First-principles data

crystal  symmetry  system  functional  remark  result
Ag2SeI4  I4/m  -  optB88-vdW  -  formation energy -0.4 eV/atom
Pb2Sn3HgTe6  Cm  -  vdW-DF-cx  -  density of states within about 0.4 eV of the Fermi energy 0.273 states/eV per atom
Li2GeSe2Te  Imm2  +1.5% biaxial strain in the (001) plane  SevenNet-0 (machine-learned potential)  -  mean atomic volume 26 Å³/atom
ordered Cd0.25Zn0.75S  Pmm2  -  PET-OMat-S+D3(BJ) (machine-learned potential)  -  mean phonon thermal conductivity κ_ph at a temperature of 300 K 13.77 W/(m K); κ_l,avg (300 K, no isotope scattering) 14.64 W/(m K)
ordered Mg0.75Hg0.25S  P-43m  -  r²SCAN  -  cell parameter a 5.719 Å; crystallographic density D_x 3.567 g/cm^3; ⟨d_NN⟩ 2.462 Å; minimum first-shell distance around Mg 2.447 Å; maximum first-shell bond length around magnesium 2.447 Å
CaMgSi2Al  I-4m2  -  GGA-PBEsol  -  formation energy -0.3 eV/atom
TaPd2  Cmcm  -0.8% biaxial strain in the (001) plane  r²SCAN  -  lowest Γ-point phonon frequency excluding acoustic modes (imaginary reported as negative) 125.1 cm^-1
YRhNi2  C2/m  -  GAM  -  mean atomic volume 16 Å³/atom
HfWSi2C4  P3m1  -  PET-OMAD-S (machine-learned potential)  -  mean atomic volume 12 Å³/atom
Co2Al2Si  P-3m1  -  r²SCAN+rVV10  -  formation energy -0.5 eV/atom
wolframite InTaO4  P2/c  +6.75% shear strain between [100] and [010]  AM05  -  total energy per atom referenced to zero strain 11.49 meV atom⁻¹; shearing stress (τ) 4.425 GPa
Ba2In2O5  P21/c  on the lattice of Ba2Bi2O5  HSE  -  ⟨d_NN⟩ 2.200 Å; avg. NN distance at the In site (4 neighbors) 2.155 Å
ordered GeS0.2Se0.6Te0.2  R3m  -  GGA-PBEsol  doubtful: it relaxed to a cell whose proportions differ from the given one's by over 8%  Debye temperature (elastic) 276.5 K
MgScTi2N  P4/mmm  -  MS-PBEl  -  mean atomic volume 16 Å³/atom
Ru2Ni4Al3Ge3  I4/mmm  -  SOGGA  -  mean atomic volume 12 Å³/atom
Mg2NF  I41/amd  -1% biaxial strain in the (110) plane  WC  -  theoretical smallest valence-to-conduction band gap at the same k-point 2.346 eV
Sc2AgSn  Fm-3m  -  AM05  -  density of states within about 0.2 eV of the Fermi energy 1.098 states/eV per atom; Fermi-surface average of v_F 1.870 10⁵ m/s
Cd3ZnSe3Te  Cm  at 3 GPa  HSE  -  mean atomic volume 27 Å³/atom
AgF  P63/mmc  -1.2% biaxial strain in the (0001) plane  HSE  doubtful: it relaxed to a cell whose proportions differ from the given one's by over 8%  lowest Γ-point phonon frequency excluding acoustic modes (imaginary reported as negative) 59.85 cm^-1
LaH2I  R-3m  +4.5% shear strain between [11-20] and [1-100]  PET-MAD-S 1.6+D3(BJ) (machine-learned potential)  -  total energy per atom referenced to zero strain 4.685 meV atom⁻¹; shearing stress (τ) 1.611 GPa
KCoO2  P4/nmm  -1% biaxial strain in the (001) plane  GGA-PBEsol  not the ground state  maximum spin magnetic moment on a single atom 2.664 Bohr magnetons; total energy per atom referenced to zero strain 1.628 meV atom⁻¹; mean in-plane stress σ_∥ (positive = tensile) -1.800 GPa
Sc2AlN3  I4/mmm  +2% biaxial strain in the (001) plane  HSE  -  theoretical band gap 1.3 eV
PdCu4Sb  F-43m  at 4 GPa  GGA-PBEsol  -  density of states within about 0.2 eV of the Fermi energy 0.385 states/eV per atom
Cd4Bi  P-3m1  -  BEEF-vdW  -  mean atomic volume 27 Å³/atom
BaCdSn  P63mc  -  WC  -  formation energy -0.6 eV/atom
AgCuAl2S2Te2  C2  -  HSE  -  electron effective mass 0.23 m_e
YZr3  P4/mmm  -  r²SCAN+SOC  -  density of states within about 0.2 eV of the Fermi energy 1.302 states/eV per atom; Fermi-surface average of v_F 2.802 10⁵ m/s
AlRuAs  P4/nmm  on the lattice of MgRuAs  r²SCAN  -  density of states within about 0.2 eV of the Fermi energy 0.231 states/eV per atom; polarization-averaged intraband plasma energy 2.648 eV; free-carrier plasma energy in the ab plane 2.089 eV; c-axis unscreened plasma energy 3.509 eV; direction-averaged ρλ 41.48 10⁻¹⁶ Ω m²; ρ_0λ within the basal plane 55.97 10⁻¹⁶ Ω m²
VWGe4  C2/m  -  r²SCAN  -  lowest Γ-point phonon frequency excluding acoustic modes (imaginary reported as negative) 141.7 cm^-1
Ta7Ir  I4/mmm  -  GGA-PBEsol  without LO-TO splitting  highest optical phonon frequency at Γ 193 cm^-1
HfMnAu4  C2/m  +3% shear strain between [010] and [100]  GGA-PBEsol  -  lowest Γ-point phonon frequency excluding acoustic modes (imaginary reported as negative) 67.52 cm^-1
TiCu3Ga4  P4/mmm  -  GGA-PBEsol  -  lowest Γ-point phonon frequency excluding acoustic modes (imaginary reported as negative) 65.89 cm^-1